DFT results

RPBE//rev-vdW-DF2 predicts that SiH adspecies on the Si termination of Mo3Si(110) (remark: the same calculation in rev-vdW-DF2 missed its lab check; some starts fell apart, so it may be short-lived) has a formation energy (against SiH4(g) and H2(g)) of -0.39 eV.